DFT results

compound	symmetry	method	remark	E_mix (ref. PdAl2 and PdSn2, both Fm-3m) [meV atom⁻¹]
Pd2Al3Sn	Pn-3m	GGA-PBEsol	doubtful	14.85